Calculated properties

When orthorhombic K₂PO₃F (space group #62) is calculated with r²SCAN, the ratio of bulk to shear moduli (K/G) is 2.16, the longitudinal acoustic velocity is 4.50 km/s, the v_t is 2.41 km/s, the mean sound velocity v_m is 2.69 km/s, the Debye temp. is 317 K and the minimum lattice thermal conductivity is 0.81 W/m·K.